Compound; Symmetry; Case; Method; Remark; Result
IrCl + PF3 dissociation channel of the isolated IrCl(PF3) molecule; -; -; B2GP-PLYP-D3(BJ)//ωB97X-D3(BJ); not checked against measurements; 0 K bond dissociation energy 2.54 eV
TaAs; I41md; free-standing 0.52 nm thick (100) film, 3 atomic layers; RPBE on rescaled r²SCAN geometries; not checked against measurements; "energy ΔE above the bulk crystalline phase (T = 0 K) 0.889 eV per atom; excess energy per unit nominal surface area at 0 K 2.08 J/m^2"
MnP-type NiSi(010) / 4 atomic planes of bcc Ta(110) / bcc W(110) junction; -; listed from the bottom up, matched at 3:11:12 surface cells, strained by up to 0.9%, each crystal's close-packed rows turned from the last one's by 7° then 29°; RPBE; "the same calculation in r2SCAN missed its lab check; an idealized interface; a lower structure may exist"; "work of adhesion (between the lower NiSi and the Ta) 3.52 J/m²; adhesion energy between the tantalum layer and the upper tungsten 4.38 J/m^2"
adsorbate-free Ir(111); -; "C atom (in CH3; bonded to 3 H, and to Ir of the surface; one of 2 alike) of reacted GaMe3 (split into CH3Ga (on Ir) and 2 × CH3 (on Ir)), coverage 0.98 per nm²"; r²SCAN ΔSCF on r²SCAN+rVV10 geometries; "its lab check passed, but had no case like this; other products may be lower"; BE(C 1s) relative to the Fermi edge with single-line experimental calibration 282.68 eV